Simulation summary

We ran HSE on Al on In's site with added H near the interface of amorphous HfO2 on amorphous In3GaZn2O8 (1.5 Å into the amorphous In3GaZn2O8 from interface 1) (remark: one site in one model; one charge is only metastable; the passivant doesn't stay bonded at the defect; its depth differs with its charge; this method missed its lab check) and found that its thermodynamic transition level ε(+1/0) relative to the valence band maximum of amorphous In$_3$GaZn$_2$O$_8$ is 5.70 eV and its thermodynamic transition level ε(+1/-1) relative to the valence band maximum of amorphous In$_3$GaZn$_2$O$_8$ is 3.46 eV.
When defect complex of an oxygen vacancy and an added hydrogen atom near the a-Al$_2$O$_3$/a-In$_3$GaZn$_2$O$_8$ heterointerface (0.4 Å into the amorphous Al2O3 from interface 1) is calculated with HSE (remark: one site in one model; one charge is only metastable; the passivant doesn't stay bonded at the defect; includes a wider rearrangement of the stack; its depth differs with its charge; this method missed its lab check), the thermodynamic transition level ε(+3/+1) relative to the valence band maximum of amorphous In$_3$GaZn$_2$O$_8$ is 3.17 eV.